Task: estimate the MACE-MPA-0 (machine-learned potential) result for monoclinic SnNiAg2 (Pm, #6).
Answer: bulk modulus 79 GPa

Q: What does PBEsol+D3 give for orthorhombic copper silver sulfide (Cmcm, #63) (remark: doubtful: it relaxed to a cell whose proportions differ from the given one's by over 8%)?
A: The bulk modulus is 67 GPa.

Q: What does PBE give for aluminium antimonide?
A: The bulk modulus is 49 GPa.
In the lab, it shows a bulk modulus of 58 GPa (zincblende).

Q: What does PET-OMat-S (machine-learned potential) give for hexagonal Ir2La2I (P6_3/mmc, #194)?
A: The bulk modulus is 57 GPa.

Q: What does PBEsol give for cubic caesium tin bromide (Pm-3m, #221) (using the CsSnI3 cell parameters)?
A: The bulk modulus is 8 GPa.

Task: estimate the EAM (force field) result for rhombohedral AlCu2Ni (R-3m, #166).
Answer: bulk modulus 77 GPa

Q: What does PBEsol give for fluorite-type tin(IV) oxide (Fm-3m, #225)?
A: The bulk modulus is 196 GPa.
Measurements on SnO2 (rutile, P42/mnm) find a bulk modulus of 212.3 GPa.

Task: estimate the PBEsol result for Nowotny–Juza lithium zinc phosphide.
Answer: bulk modulus 70 GPa

Task: estimate the PBE result for orthorhombic ordered CuCl0.5I0.5 (Pmc2_1, #26).
Answer: bulk modulus 41 GPa

Task: estimate the SevenNet-l3i5 (machine-learned potential) result for trigonal LuYCe2O6 (P3m1, #156).
Answer: bulk modulus 119 GPa

Task: estimate the PBEsol result for tetragonal Rb3BrI2 (P4/mmm, #123).
Answer: bulk modulus 15 GPa

Q: What does PBEsol give for orthorhombic ordered Sn0.5Ge0.5 (Pmma, #51)?
A: The bulk modulus is 51 GPa.